crystal	functional	remark	result
V_OH defect (one H inside an O vacancy) in a-In-Ga-Zn-O with In:Ga:Zn = 2:1:1	HSE	a learned potential made the glass; not checked against measurements; leaves out levels buried in the valence band; some of its traps are shallow in r2SCAN, and may ionise in a larger cell	site-to-site spread (SD) of the occupied defect Kohn-Sham eigenvalue, charge state -1 0.37 eV
H-occupied O vacancy in amorphous In-Zn oxide with In:Zn = 1:2	HSE06 (relaxed in HSE06)	a learned potential made the glass; not checked against measurements; leaves out levels buried in the valence band; some of its traps are shallow in r2SCAN, and may ionise in a larger cell	site-to-site spread (SD) of the occupied defect Kohn-Sham eigenvalue, charge state -1 0.30 eV
O vacancy in low-density a-InGaZnO4 (density 4.75 g/cm³)	r²SCAN	a learned potential made the glass; probably too shallow; leaves out levels buried in the valence band	site-to-site spread (SD) of the occupied defect Kohn-Sham eigenvalue, charge state 0 0.34 eV
H at an interstitial site in amorphous Ga-Zn oxide (Ga:Zn = 1:1 at. ratio)	DD-PBE0	a learned potential made the glass; not checked against measurements; leaves out levels buried in the valence band; some of its traps are shallow in r2SCAN, and may ionise in a larger cell	standard deviation over sites of the filled Kohn-Sham defect level (charge -1, as a hydroxyl beside two trapped electrons) 0.42 eV
oxygen vacancy point defect in non-crystalline In2O3	HISS	a learned potential made the glass; leaves out levels buried in the valence band; some of its traps are shallow in r2SCAN, and may ionise in a larger cell	site-to-site spread (SD) of the occupied defect Kohn-Sham eigenvalue, charge state 0 0.43 eV
vacant O site in amorphous In–Zn oxide (In:Zn = 2:1)	HISS	a learned potential made the glass; leaves out levels buried in the valence band; some of its traps are shallow in r2SCAN, and may ionise in a larger cell	site-to-site spread (SD) of the occupied defect Kohn-Sham eigenvalue, charge state 0 0.42 eV
an O vacancy in amorphous In-Ga-Zn oxide (In:Ga:Zn = 1:2:1)	HSE	a learned potential made the glass; probably too shallow; leaves out levels buried in the valence band	site-to-site spread (SD) of the occupied defect Kohn-Sham eigenvalue, charge state 0 0.33 eV
amorphous indium gallium zinc oxide (In:Ga:Zn = 5:1:6 in atomic ratio) with interstitial hydrogen	r²SCAN	a learned potential made the glass; not checked against measurements; leaves out levels buried in the valence band; some of its traps are shallow in r2SCAN, and may ionise in a larger cell	standard deviation over sites of the filled Kohn-Sham defect level (charge -1, as a hydroxyl beside two trapped electrons) 0.22 eV
V_OH defect (one H inside an O vacancy) in a-In-Ga-Zn-O with In:Ga:Zn = 5:1:3	HSE	a learned potential made the glass; not checked against measurements; leaves out levels buried in the valence band; some of its traps are shallow in r2SCAN, and may ionise in a larger cell	site-to-site spread (SD) of the occupied defect Kohn-Sham eigenvalue, charge state -1 0.25 eV
V_O in amorphous In-Ga-Zn-O (In:Ga:Zn = 1:1:4 at. ratio)	DD-PBE0	a learned potential made the glass; may be too deep; leaves out levels buried in the valence band; some of its traps are shallow in r2SCAN, and may ionise in a larger cell	site-to-site spread (SD) of the occupied defect Kohn-Sham eigenvalue, charge state 0 0.43 eV
V_O in amorphous In-Ga-Zn-O (In:Ga:Zn = 2:3:1 at. ratio)	DD-PBE0	a learned potential made the glass; may be too deep; leaves out levels buried in the valence band; some of its traps are shallow in r2SCAN, and may ionise in a larger cell	site-to-site spread (SD) of the occupied defect Kohn-Sham eigenvalue, charge state 0 0.54 eV
oxygen vacancy point defect in non-crystalline Ga2O3	HISS	a learned potential made the glass; leaves out levels buried in the valence band	site-to-site spread (SD) of the occupied defect Kohn-Sham eigenvalue, charge state 0 0.42 eV
V_OH defect (one H inside an O vacancy) in a-In-Ga-Zn-O with In:Ga:Zn = 3:2:1	HSE	a learned potential made the glass; not checked against measurements; leaves out levels buried in the valence band; some of its traps are shallow in r2SCAN, and may ionise in a larger cell	site-to-site spread (SD) of the occupied defect Kohn-Sham eigenvalue, charge state -1 0.40 eV
H-occupied O vacancy in amorphous In-Zn oxide with In:Zn = 1:1	HSE06 (relaxed in HSE06)	a learned potential made the glass; not checked against measurements; leaves out levels buried in the valence band; some of its traps are shallow in r2SCAN, and may ionise in a larger cell	site-to-site spread (SD) of the occupied defect Kohn-Sham eigenvalue, charge state -1 0.19 eV
V_O in amorphous In-Ga-Zn-O (In:Ga:Zn = 2:1:3 at. ratio)	r²SCAN	a learned potential made the glass; probably too shallow; leaves out levels buried in the valence band; some of its traps are shallow in r2SCAN, and may ionise in a larger cell	site-to-site spread (SD) of the occupied defect Kohn-Sham eigenvalue, charge state 0 0.29 eV
H at an interstitial site in amorphous In-Ga oxide (In:Ga = 2:1 at. ratio)	HSE06 (relaxed in HSE06)	a learned potential made the glass; not checked against measurements; leaves out levels buried in the valence band; some of its traps are shallow in r2SCAN, and may ionise in a larger cell	standard deviation over sites of the filled Kohn-Sham defect level (charge -1, as a hydroxyl beside two trapped electrons) 0.33 eV
V_OH defect (one H inside an O vacancy) in a-In-Sn-Zn-O with In:Sn:Zn = 3:1:2	HSE06 (relaxed in HSE06)	a learned potential made the glass; not checked against measurements; leaves out levels buried in the valence band; some of its traps are shallow in r2SCAN, and may ionise in a larger cell	site-to-site spread (SD) of the occupied defect Kohn-Sham eigenvalue, charge state -1 0.24 eV